DFT results

formula  system  functional  remark  E_des(etch product) [eV]
six-coordinate site of α-AlF3(01-12)  reaction AlBr3* → Al vacancy + AlBr3(g) at a top Al atom (originally bonded to 6 F), 1.92 nm² cell  r2SCAN+rVV10  not checked against measurements; a state may be metastable  3.24
HfF4(100) with a single extra HfF4 formula unit  reaction HfI2* + 2 F* → HfF2I2(g) at the added Hf atom (originally bonded to 6 F), 1.52 nm² cell  RPBE//r2SCAN+rVV10  not checked against measurements  -0.41
SrF2 (111)  reaction Sr(HCOO)2* → Sr vacancy + Sr(HCOO)2(g) at a top Sr atom (originally bonded to 7 F), 1.29 nm² cell  ωB97M-V//r2SCAN+rVV10  not checked against measurements  5.73
bare monoclinic ZrO2(-111)  reaction Zr(OCH3)4* + 4 H* (on O) → Zr vacancy holding 4 H + Zr(OCH3)4(g) at a top Zr atom (originally bonded to 6 O), 1.33 nm² cell  rev-vdW-DF2//r2SCAN+rVV10  not checked against measurements; a state may be metastable  3.84
(110) face of alpha-PdCl2  reaction Pd(CH3CN)2* + 2 Cl* → Pd vacancy + PdCl2(CH3CN)2(g) at a top Pd atom (originally bonded to 4 Cl), 1.55 nm² cell  rev-vdW-DF2//r2SCAN+rVV10  not checked against measurements; a state may be metastable  2.63
bare CoO(100) surface  reaction CoCl2(py)2* + 2 H* (on O) → Co vacancy holding 2 H + CoCl2(py)2(g) (py = pyridine) at a top Co atom (originally bonded to 5 O), 1.42 nm² cell  r2SCAN+rVV10  not checked against measurements; a state may be metastable; a structure isn't fully relaxed  2.55
fluorinated α-Al2O3(0001) with 10.2 F/nm²  reaction Al(THF)2* + 3 F* → Al vacancy + AlF3(THF)2(g) at a top Al atom (originally bonded to 3 F and 3 O), in a rebuilt form of the surface, 1.37 nm² cell  HSE06-D3(BJ)//r2SCAN+rVV10  not checked against measurements; a state may be metastable; the surface has many rebuilt forms, and lower ones may exist  4.84
ScF3(100) at its fivefold site  reaction Sc(dmae)2* + F* → Sc vacancy + ScF(dmae)2(g) (dmae = 2-dimethylaminoethoxide) at a top Sc atom (originally bonded to 5 F), 1.62 nm² cell  RPBE//r2SCAN+rVV10  not checked against measurements; a state may be metastable; includes a rearrangement of the surface; the vacancy's form may be peculiar to r2SCAN+rVV10  3.72
ZnF2 (110)  reaction Zn(OH)* + F* → Zn vacancy + ZnF(OH)(g) at a top Zn atom (originally bonded to 5 F), 1.65 nm² cell  RPBE//r2SCAN+rVV10  not checked against measurements  2.02
InF3 (01-12)  reaction In(THF)* + 3 F* → In vacancy + InF3(THF)(g) at a top In atom (originally bonded to 6 F), 1.17 nm² cell  r2SCAN+rVV10  not checked against measurements  4.73
amorphous ZrF4 model  reaction Zr(OCH3)2* + 2 F* → Zr vacancy + ZrF2(OCH3)2(g) at a top Zr atom (originally bonded to 6 F), 1.39 nm² cell  RPBE//r2SCAN+rVV10  not checked against measurements; one site of one small amorphous model  1.61
fluorinated rutile SnO2(110), with 9.3 F per nm²  reaction Sn(C2H5)2* + 2 F* → Sn vacancy + SnF2(C2H5)2(g) at a top Sn atom (originally bonded to 5 O and 1 F), 1.29 nm² cell  rev-vdW-DF2//r2SCAN+rVV10  not checked against measurements; a state may be metastable; sensitive to the slab's thickness  2.55
W(110) with a single adatom  reaction W(CO)2* → W(CO)2(g) at the added W atom (originally bonded to 4 W), 1.77 nm² cell  RPBE//r2SCAN+rVV10  not checked against measurements; a state may be metastable  6.44
CrF3(01-12) at its fivefold site  reaction Cr(hfac)3* → Cr vacancy + Cr(hfac)3(g) at a top Cr atom (originally bonded to 5 F), 1.27 nm² cell  HSE06-D3(BJ)//r2SCAN+rVV10  not checked against measurements; a state may be metastable; crowded by its periodic images; includes a rearrangement of the surface  2.55
LaCl3(10-10)  reaction La(HCOO)* + 2 Cl* → La vacancy + LaCl2(HCOO)(g) at a top La atom (originally bonded to 8 Cl), 1.96 nm² cell  HSE06-D3(BJ)//r2SCAN+rVV10  not checked against measurements  5.18
CdF2 (111)  reaction Cd(NMe2)2* → Cd vacancy + Cd(NMe2)2(g) at a top Cd atom (originally bonded to 7 F), 1.50 nm² cell  r2SCAN+rVV10  not checked against measurements; a state may be metastable  3.98